Simulation summary

Within GGA-PBEsol, Hf5RhSb2 (I4/mcm, tetragonal) (remark: without LO-TO splitting) is found to have a highest zone-center phonon frequency of 239 cm⁻¹.

Au3Zn (P-6m2, hexagonal) was studied in GGA-PBEsol (remark: without LO-TO splitting), where its highest zone-center phonon frequency equals 211 cm⁻¹.

SrRuIrSi2 (I-4m2, tetragonal) was studied in GGA-PBEsol (remark: without LO-TO splitting), where its highest zone-center phonon frequency equals 385 cm⁻¹.

Mg5MnPt6 (Immm, orthorhombic) was studied in GGA-PBEsol (remark: without LO-TO splitting), where its highest zone-center phonon frequency equals 342 cm⁻¹.